DFT results

Calculations on an ordered monolayer of the amine C6H7N (R-NH2 → RNH2*, R = phenyl) on clean Pd(111) with rev-vdW-DF2 (remark: not checked against measurements; r2SCAN+rVV10's magnetism here may be an artefact; a small difference, which magnifies errors; at one density or more, not every molecule is bonded to the surface; at one density or more, without spin, though the layer may be magnetic) yield a differential reaction energy per molecule from 4.36 to 5.09 molecules/nm² (negative = favorable) of -0.3 eV.

With rev-vdW-DF2, we obtain for an ordered monolayer of the sulfonic acid C8H18O3S (R-SO3H → RSO3* + ½ H2, R = octyl) on bare NiAl(110) (remark: not checked against measurements; a small difference, which magnifies errors) a differential reaction energy per molecule from 3.46 to 4.33 molecules/nm² (negative = favorable) of -2.4 eV.

With BEEF-vdW on rev-vdW-DF2 geometries, we obtain for an ordered monolayer of the phosphonic acid C8H19O3P (R-PO(OH)2 → RPO3H* + H*, R = octyl, H* on a surface anion) on unpassivated (110) face of rutile-structured GeO2 (remark: not checked against measurements; sensitive to the slab's thickness; a small difference, which magnifies errors; at one density or more, not every molecule is bonded to the surface; at one density or more, a proton has passed between the heads, so the equation gives their average form) a differential reaction energy per molecule from 3.74 to 4.20 molecules/nm² (negative = favorable) of -2.8 eV.

Calculations on an ordered monolayer of the phosphonic acid C10H6F17O3P (R-PO(OH)2 → RPO3* + H2, R = 1H,1H,2H,2H-perfluorodecyl) on bare Au(111) with optB88-vdW on rev-vdW-DF2 geometries (remark: not checked against measurements; without the herringbone reconstruction; a small difference, which magnifies errors) yield a differential reaction energy per molecule from 2.29 to 2.75 molecules/nm² (negative = favorable) of -0.6 eV and a differential reaction energy per molecule from 2.75 to 3.43 molecules/nm² (negative = favorable) of -0.1 eV.